Computed values

| crystal | space group | method | elastic stiffness constant C46 [GPa] |
|---|---|---|---|
| Sc2ZrTiP4 | P2/m | r2SCAN | 29.1 |